Calculated properties

* hydrogen interstitial (H_i) in amorphous Ga-Zn oxide with Ga:Zn = 1:2, 156-atom sample no. 2: HSE06 (relaxed in HSE06) + transition-state theory with r²SCAN prefactors (remark: a learned potential made the glass; the activation energy is too high, to judge by measurements) Ea of defect diffusion in charge state +1, 100–400 °C 1.47 eV, log D0 (base 10, D0 in cm²/s) from the Arrhenius relation D = D0 exp(-Ea/kT), q = +1, 100 to 400 °C -2.2
* oxygen vacancy in amorphous indium–gallium–zinc oxide (In:Ga:Zn atomic ratio 3:1:2), 168-atom sample no. 1: HISS + transition-state theory with r²SCAN prefactors (remark: a learned potential made the glass; not checked against measurements; corrected for the glass's own relaxation) Ea of defect diffusion in charge state +2, 100–400 °C 1.42 eV, log D0 (base 10, D0 in cm²/s) from the Arrhenius relation D = D0 exp(-Ea/kT), q = +2, 100 to 400 °C -0.4